First-principles data

Calculations on a Mn atom occupying a Ga lattice site in alpha-gallium nitride (charge +1, spin 3/2, about Cs symmetry, nucleus: Ga with 4 N at 1.93 to 2.00 Å, 3.16 Å from the atom with the most spin, mean of 2 alike) with DD-PBE0 on HSE06 geometries (remark: the isotropic part lacks core polarization) yield a ⁶⁹Ga isotropic hyperfine coupling of 13.5 MHz and a ⁶⁹Ga anisotropic hyperfine parameter b (A∥ = a + 2b) of 0.80 MHz. With DD-PBE0 on HSE06 geometries, we obtain for a Tc atom occupying a Ga lattice site in β-gallium oxide (charge +2, spin 1, on the Ga site with 6 O at a mean 2.00 Å, about C1 symmetry, nucleus: Ga with 6 O at 1.91 to 2.16 Å, 3.13 Å from the atom with the most spin) (remark: the isotropic part lacks core polarization) a ⁶⁹Ga isotropic hyperfine coupling of 43.3 MHz and a ⁶⁹Ga anisotropic hyperfine parameter b (A∥ = a + 2b) of 2.07 MHz.